Formula  Method  Remark  Result
EuSi2 on top of Si (001)  r²SCAN with HSE06 band edges  -  electron barrier 0.505 eV; hole barrier 0.614 eV
Heusler Co2MnSn (110)/cubic AlAs (110)  r²SCAN+rVV10 with HSE06 band edges  this method failed a lab check: a barrier's change between two metals on one substrate  electron barrier 0.440 eV; hole barrier 1.54 eV
fcc Ag (110)/double perovskite Ca3WO6 (001), lattice match 4  r²SCAN+rVV10 with HSE06 band edges  this method failed a lab check: a barrier's change between two metals on one substrate  electron barrier 1.27 eV; hole barrier 3.35 eV
ErSi on top of AlAs (001)  r²SCAN with HSE06 band edges  this method failed a lab check: a barrier's change between two contacts on one III–V crystal; this method failed a lab check: a barrier's change between two nitrides or other such compounds on Si or Ge; 4f levels left out  electron barrier 0.0841 eV; hole barrier 1.91 eV
fcc Pt (111)/hexagonal Li3As (0001)  r²SCAN+rVV10 with HSE06 band edges  this method failed a lab check: a barrier's change between two metals on one substrate  electron barrier -0.0308 eV; hole barrier 1.11 eV
hexagonal Zr (10-10)/orthorhombic Ag2BaSnS4 (010)  r²SCAN+rVV10 with HSE06 band edges  this method failed a lab check: a barrier's change between two metals on one substrate  electron barrier 0.461 eV; hole barrier 0.859 eV
AlF3 (10−10) (rhombohedral trifluoride structure)/In (101) interface  r²SCAN+rVV10 with HSE06 band edges  -  electron barrier 1.70 eV
Fm-3m Ag(100) on Cmc21 SrBi2Ta2O9(100)  r²SCAN+rVV10 with HSE06 band edges  this method failed a lab check: a barrier's change between two metals on one substrate  electron barrier 0.664 eV; hole barrier 3.07 eV
P63/mmc C(0001) on Fm-3m CaSe(100)  r²SCAN+rVV10 with HSE06 band edges  this method failed a lab check: a barrier's change between two metals on one substrate  electron barrier 2.37 eV; hole barrier 0.479 eV
orthorhombic Pd2B (110)/loellingite FeAs2 (001), lattice match 3  r²SCAN+rVV10 with HSE06 band edges  this method failed a lab check: a barrier's change between two metals on one substrate  electron barrier 0.716 eV; hole barrier 0.607 eV
rock-salt ThSe (100)/tetragonal BaHfN2 (001)  r²SCAN+rVV10 with HSE06 band edges  this method failed a lab check: a barrier's change between two metals on one substrate  electron barrier -0.107 eV; hole barrier 2.25 eV
fcc Ag (111)/rhombohedral MgTiO3 (0001)  r²SCAN+rVV10 with HSE06 band edges  this method failed a lab check: a barrier's change between two metals on one substrate  electron barrier 1.85 eV; hole barrier 3.42 eV
monoclinic TaAs2 (10-1)/cubic ScPtSb (110)  r²SCAN+rVV10 with HSE06 band edges  this method failed a lab check: a barrier's change between two metals on one substrate  electron barrier 0.735 eV; hole barrier 0.0418 eV
trigonal PtSe2 (0001)/cubic BaTe (100)  r²SCAN+rVV10 with HSE06 band edges  this method failed a lab check: a barrier's change between two metals on one substrate  electron barrier 1.65 eV; hole barrier 0.391 eV
cubic ScS (100)/trigonal ZrSe2 (0001)  r²SCAN+rVV10 with HSE06 band edges  this method failed a lab check: a barrier's change between two metals on one substrate  electron barrier 0.129 eV; hole barrier 0.717 eV
fcc Ag (110)/tetragonal AlInAs2 (100) [zincblende (110)]  r²SCAN+rVV10 with HSE06 band edges  this method failed a lab check: a barrier's change between two metals on one substrate  electron barrier 0.860 eV; hole barrier 0.538 eV
Cmcm ScSi(001) on R-3c AlF3(0001), fit 3  r²SCAN+rVV10 with HSE06 band edges  this method failed a lab check: a barrier's change between two metals on one substrate  electron barrier 2.48 eV; hole barrier 8.27 eV
Pt on top of Cd2SeTe (001)  r²SCAN with HSE06 band edges  this method failed a lab check: a barrier's change between two contacts on one III–V crystal; this method failed a lab check: a barrier's change between two nitrides or other such compounds on Si or Ge  electron barrier 0.159 eV; hole barrier 0.938 eV
CoSi2 on top of In2AsP (110)  r²SCAN with HSE06 band edges  this method failed a lab check: a barrier's change between two contacts on one III–V crystal; this method failed a lab check: a barrier's change between two nitrides or other such compounds on Si or Ge  electron barrier -0.232 eV; hole barrier 0.983 eV
cubic YP (100)/orthorhombic BaPdS2 (010)  r²SCAN+rVV10 with HSE06 band edges  this method failed a lab check: a barrier's change between two metals on one substrate  electron barrier 0.159 eV; hole barrier 1.04 eV
hexagonal NbSe2 (0001)/rhombohedral MgTiO3 (0001)  r²SCAN+rVV10 with HSE06 band edges  this method failed a lab check: a barrier's change between two metals on one substrate  electron barrier 4.06 eV; hole barrier 1.21 eV
orthorhombic Hf3AlN (021)/tetragonal BaCu2O2 (101)  r²SCAN+rVV10 with HSE06 band edges  this method failed a lab check: a barrier's change between two metals on one substrate  electron barrier 1.14 eV; hole barrier 1.44 eV
ScSi on top of CdS (10-10)  r²SCAN with HSE06 band edges  this method failed a lab check: a barrier's change between two contacts on one III–V crystal; this method failed a lab check: a barrier's change between two nitrides or other such compounds on Si or Ge  electron barrier -0.151 eV; hole barrier 2.31 eV
bcc Ra (110)/chalcopyrite CuAlTe2 (110)  r²SCAN+rVV10 with HSE06 band edges  this method failed a lab check: a barrier's change between two metals on one substrate  electron barrier 0.671 eV; hole barrier 1.44 eV